First-principles data

- TlBiPa2O8 (space group I-4): DFT (r2SCAN) O 2p PDOS per atom integrated over occupied states 4.7, DOS-weighted average of E − E_VBM over occupied O 2p states -2.81 eV
- Sc2Ti2CBi2 (space group I4/mmm): DFT (r2SCAN) Sc 3d PDOS per atom integrated over occupied states 1.9, EF-referenced center of mass of the occupied Sc 3d partial DOS -2.38 eV, Ti 3d PDOS per atom integrated over occupied states 2.9, EF-referenced center of mass of the occupied Ti 3d partial DOS -2.17 eV, C 2p PDOS per atom integrated over occupied states 3.5, EF-referenced center of mass of the occupied C 2p partial DOS -3.65 eV